First-principles data

Calculations on an O atom (neighbours Ga at 1.82 Å (which has 4 O), Ga at 1.94 Å (4 O), Ga at 1.94 Å (5 O); H at 2.29 Å; 2.29 Å from the defect) at an O vacancy with one H 2.2 Å away (charge -1; as H on metal; the missing O was bonded to 2 Ga and 1 Zn; the metals nearest to the vacant site are Ga at 1.4 Å, Ga at 1.6 Å, Zn at 2.4 Å, Ga at 2.7 Å and Zn at 3.1 Å) in Ga-Zn-O in the amorphous phase (Ga:Zn at. ratio 5:1) with HSE06 on r²SCAN geometries (remark: such values missed their lab check; a learned potential made the glass; metals trap two of the electrons) yield a C_Q(¹⁷O) of 5.63 MHz and a quadrupolar asymmetry parameter η_Q of 0.38.

With HSE06 on r²SCAN geometries, we obtain for an O atom (bonded to 1 In and 2 Ga; 3.31 Å from the defect) at an O vacancy (charge +2; the missing O was bonded to 1 In and 2 Ga; nearest metals In at 2.1 Å, Ga at 2.2 Å, Ga at 2.4 Å, Ga at 3.0 Å and Ga at 3.7 Å) in amorphous In-Ga oxide (In:Ga = 1:2) (remark: such values missed their lab check; a learned potential made the glass; includes a lasting rearrangement of the glass) a C_Q(¹⁷O) of 4.82 MHz.